DFT results

When a neutral Co vacancy (next to 8 Co and 4 Cu) in Co3Cu [P4/mmm, No. 123] (32-atom supercell) is calculated with PBEsol, the mean density of states in a window of roughly ±0.4 eV centred on EF is 1.092 states/eV per atom, the spin polarization P close to the Fermi level is -64.73 %, the total spin magnetic moment of the cell is 37.01 Bohr magnetons and the largest local spin magnetic moment μ_spin is 1.697 Bohr magnetons.

When an AlInTe3(010) slab [Cc, No. 9] (19.3-Å-thick slab) is calculated with N12-SX, the ionisation energy is 5.28 eV.

When ZrSnS3Te [P3m1] is calculated with r2SCAN+D3(BJ), the lattice parameter along the a axis is 3.741 Å and the cell parameter along the c axis is 12.39 Å.

When a CrGaMn2(110) slab [P4/mmm, No. 123] (4.0-Å-thick slab) is calculated with HSE06, the computed energy gap is 0.00 eV.

We ran PET-MAD-S 1.6 (machine-learned potential) on a SnTe5(100) slab [P2/m, No. 10] (21.9-Å-thick slab) and found that its surface energy per unit area is 0.27 J/m².

We ran r2SCAN+SOC on C substituting for N (next to 3 Al and 1 Mo) in AlMoN2 [P3m1, No. 156] (doped with 5.56% carbon) (remark: doubtful: the cells may differ in a second way, such as a distortion that only some of them made, so their differences needn't come from the stated change) and found that its mean density of states in a window of roughly ±0.4 eV centred on EF is 0.295 states/eV per atom.

We ran r2SCAN+SOC on AgSb5Sn4 [I4/mmm, No. 139] and found that its mean density of states in a window of roughly ±0.4 eV centred on EF is 0.468 states/eV per atom.

We ran HSE06 on Pb substituting for Zr (site 1 of 3) in HfN6Zr5 [P-6m2, No. 187] (substituted fraction x = 1/20) and found that its substitution energy E_sub is 7.52 eV.

When Ag3HfPt2Sc2 [Amm2, No. 38] is calculated with r2SCAN+rVV10 (remark: doubtful: it includes the strain energy of another functional's geometry), the mixing enthalpy with respect to P-62m Sc3Pt2Ag3 and P-62m Hf3Pt2Ag3 is -5.516 meV/atom.

We ran r2SCAN on La substituting for Ba in BaPdNiO4 [Imma] (1 in 4) (remark: doubtful: the moment doesn't fit the electron count, so bands are partly filled on this k-mesh) and found that its total spin magnetic moment of the cell is 8.556 Bohr magnetons and its largest local spin magnetic moment μ_spin is 1.639 Bohr magnetons.

When AgCuGa2Se4 [Amm2, No. 38] is calculated with TASK, the average electron effective mass is 0.12 m_0.

When AgAu2In2Sn [P-4m2, No. 115] is calculated with r2SCAN+SOC (remark: doubtful), the mean density of states in a window of roughly ±0.4 eV centred on EF is 0.384 states/eV per atom.

When Mo10Nb5Zr [I-42m, No. 121] (short dopant–dopant distance) is calculated with r2SCAN, the mean density of states in a window of roughly ±0.4 eV centred on EF is 0.612 states/eV per atom and the pair association energy (negative favors association) is -0.004 eV.

When a B2Ga3P3Sb2(11-20) slab [R3m, No. 160] (5.6-Å-thick slab) is calculated with HSE06, the ionisation energy is 5.22 eV.

When a KLiO2Zn(100) slab [C2/m, No. 12] (9.3-Å-thick slab) is calculated with r2SCAN, the computed energy gap is 2.06 eV.

We ran B3LYP on Se substituting for F (3-fold site) in F5H4K [I4_1/a, No. 88] (substituted fraction x = 1/20) (remark: doubtful: the result may have an error that comes from the set-up or the analysis) and found that its largest local spin magnetic moment μ_spin is 0.145 Bohr magnetons.